Calculated properties

## Ge8Si5C3 (Cm), arsenic at the silicon position (site 1 of 5), site fraction 1/15
r2SCAN+SOC results
remark: doubtful: it includes the strain energy of another functional's geometry
substitution energy: 0.56 eV

## Fe3Co2Ni3 (P4mm), (110) surface, 6.9 Å film
r²SCAN results
work function: 4.47 eV

## Ca3PdAg2 (P4/mmm), nickel at the palladium position, site fraction 1/4
AM05 results
density of states within about 0.4 eV of the Fermi level: 0.584 states/eV per atom

## ordered Hg0.5Zn0.5Te(100) (Pna2_1), slab thickness = 7.7 Å
PBEsol results
calculated smallest direct gap: 1.122 eV

## RbNa5As2 (P3m1)
M11 results
calculated band gap: 4.69 eV

## HfTiNbSn(110) (P4mm), slab thickness = 9.9 Å
r2SCAN+SOC results
density of states within about 0.2 eV of the Fermi level: 0.967 states/eV per atom

## B1 strontium sulphide(110), slab thickness = 8.4 Å
HISS results
calculated smallest direct gap: 3.487 eV
experiment: bulk SrS (NaCl structure, Fm-3m): smallest direct gap 4.83 eV (2 K, at X)

## Ni4AuIn (F-43m), neutral Ni vacancy, 24-atom cell
optB88-vdW results
remark: doubtful
spin polarisation near the Fermi level: -13.05 %
net spin moment of the cell: 2.622 μB

## Sc2GeTe4(001) (P-1), slab thickness = 6.4 Å
PBEsol results
surface energy: 0.54 J/m²

## ZrNiB4 (Cmmm), Co substituting for Ni, 1 in 4
r²SCAN results
density of states within about 0.4 eV of the Fermi level: 0.297 states/eV per atom

## V3Zn2N (P4132), (001) surface, 4.9 Å film
AM05 results
work function: 3.45 eV

## ordered Ba0.75Sr0.25O (Cmmm)
r2SCAN+rVV10 results
calculated band gap: 2.34 eV

## TlHfS2F (P2_1/m)
r2SCAN+SOC results
calculated widest gap near the Fermi level: 1.737 eV
calculated gap between filled and empty levels: 1.737 eV

## Sr3Sn2GeF18 (Immm)
WC results
remark: doubtful: it includes the strain energy of another functional's geometry
energy of formation: -3.03 eV per atom

## Sc3Rh2In3 (P-62m), iridium at the rhodium position, site fraction 1/6
r²SCAN results
lattice constant a: 7.464 Å
lattice constant c: 3.267 Å
mean distance from the doped site to its 11 nearest neighbours: 2.898 Å
change in volume per atom: 0.033 %

## Sc2Cu2Zn(100) (P4/mbm), slab thickness = 3.5 Å
PBEsol results
surface energy: 1.54 J/m²